Computed values

* LaRhSi2 [P21/m]: r2SCAN density of states within about 0.4 eV of the Fermi energy 0.549 states/eV per atom
* cubic Laves phase TiCr<sub>2</sub>: r²SCAN+SOC density of states within about 0.4 eV of the Fermi energy 0.594 states/eV per atom
* Ta<sub>3</sub>Re<sub>3</sub>S<sub>11</sub>Cl [P1], middle pair: rVV10 density of states within about 0.4 eV of the Fermi energy 0.297 states/eV per atom
* Cs<sub>2</sub>OsCl<sub>4</sub>Br<sub>2</sub> [I4/mmm]: PBEsol density of states within about 0.4 eV of the Fermi energy 0.459 states/eV per atom, spin polarization P close to the Fermi level -84.61 %, largest local spin magnetic moment μ<sub>spin</sub> 1.300 Bohr magnetons
* Ba<sub>2</sub>CuO<sub>3</sub> [Immm], P<sub>Cu</sub> center, 20% P: PBEsol (remark: doubtful: the average over energy may be far from the value at the Fermi level itself, and can even change the other way) density of states within about 0.4 eV of the Fermi energy 0.134 states/eV per atom
* LaZnNiGe<sub>2</sub> [I-4m2]: BEEF-vdW density of states within about 0.4 eV of the Fermi energy 0.340 states/eV per atom
* MgInBi [Pnma]: LDA density of states within about 0.4 eV of the Fermi energy 0.226 states/eV per atom
* Ca<sub>2</sub>Pd<sub>3</sub>Pt<sub>3</sub>Al<sub>4</sub> [Cmmm]: PBEsol (remark: doubtful) density of states within about 0.4 eV of the Fermi energy 0.269 states/eV per atom
* CrIr<sub>2</sub>Rh [I4/mmm], neutral V<sub>Cr</sub> center, 32-atom cell: HSE06 density of states within about 0.4 eV of the Fermi energy 0.690 states/eV per atom, spin polarization P close to the Fermi level 18.44 %, net spin magnetisation per cell 18.01 Bohr magnetons, largest local spin magnetic moment μ<sub>spin</sub> 3.218 Bohr magnetons
* Y<sub>5</sub>Fe<sub>2</sub> [C2/c]: vdW-DF2 density of states within about 0.4 eV of the Fermi energy 1.083 states/eV per atom
* SrCa<sub>3</sub>Au<sub>4</sub> [P4/mmm], neutral Ca<sub>Au</sub> center, 32-atom cell: PBEsol density of states within about 0.4 eV of the Fermi energy 0.632 states/eV per atom
* BaGd<sub>2</sub>CoO<sub>5</sub> [Immm], Ni<sub>Co</sub> center, 1 in 4: PBEsol density of states within about 0.4 eV of the Fermi energy 0.227 states/eV per atom, spin polarization P close to the Fermi level -60.65 %, net spin magnetisation per cell 63.62 Bohr magnetons, largest local spin magnetic moment μ<sub>spin</sub> 6.840 Bohr magnetons
* HfZrVS6 [R3], neutral V vacancy, 36-atom cell: HSE06+D3(BJ) density of states within about 0.4 eV of the Fermi energy 0.127 states/eV per atom, spin polarization P close to the Fermi level -35.51 %, net spin magnetisation per cell 1 Bohr magnetons, largest local spin magnetic moment μ<sub>spin</sub> 0.402 Bohr magnetons
* Ru<sub>3</sub>NiAl<sub>4</sub> [Pmmm], Co<sub>Ni</sub> center, 16.7% Co: HSE06 density of states within about 0.4 eV of the Fermi energy 0.292 states/eV per atom
* β-molybdenum diboride [R-3m], Cl<sub>B</sub> center (site 2 of 2), 1 in 16: HSE06 density of states within about 0.4 eV of the Fermi energy 0.210 states/eV per atom
* Hf<sub>4</sub>SbAs<sub>2</sub>P [P-6m2], Pb<sub>Sb</sub> center, 1 in 4: HSE06 density of states within about 0.4 eV of the Fermi energy 0.248 states/eV per atom
* YPdTl [P31m]: HSE06 density of states within about 0.4 eV of the Fermi energy 0.496 states/eV per atom
* Hf<sub>3</sub>ZrS<sub>5</sub>Te<sub>3</sub> [P3m1]: r²SCAN-L density of states within about 0.4 eV of the Fermi energy 0.210 states/eV per atom
* IrBi3O7 [Cmcm], substitutional Se on the Bi site (Se_Bi) (4-fold site), sublattice concentration 1/12: HSE06 (remark: doubtful: the cell's symmetry or starting geometry may have kept it from a lower structure) density of states within about 0.4 eV of the Fermi energy 0.260 states/eV per atom
* Zr3TiWSi3 [P-6c2], neutral Zr interstitial, 32-atom cell: OFR2 density of states within about 0.4 eV of the Fermi energy 0.569 states/eV per atom
* SrPdNiSb<sub>2</sub> [P4/nmm], neutral V<sub>Ni</sub> center, 30-atom cell: PBEsol density of states within about 0.4 eV of the Fermi energy 0.541 states/eV per atom
* Ba<sub>4</sub>SrIn<sub>6</sub> [P-6m2]: r2SCAN density of states within about 0.4 eV of the Fermi energy 0.650 states/eV per atom
* EuCa<sub>6</sub> [R-3]: r2SCAN density of states within about 0.4 eV of the Fermi energy 1.412 states/eV per atom, spin polarization P close to the Fermi level 24.28 %, largest local spin magnetic moment μ<sub>spin</sub> 7.357 Bohr magnetons
* MgYAl<sub>4</sub> [P-3m1], Sn<sub>Mg</sub> center, 1 in 6: AM05 density of states within about 0.4 eV of the Fermi energy 0.464 states/eV per atom